DFT results

an individual C atom on the (110) surface of Mo was studied in r²SCAN+rVV10, where its nearest-neighbor Mo distance at the saddle point of the minimum-barrier hop equals 1.92 Å, its transition-state height above the clean surface's topmost atom, for the lowest-barrier hop equals 1.28 Å, its Bader charge at the saddle point of the lowest-barrier hop equals -1.06 e and its absolute value of the Hirshfeld-projected spin moment on the adatom, easiest-hop TS equals 0.00 μB.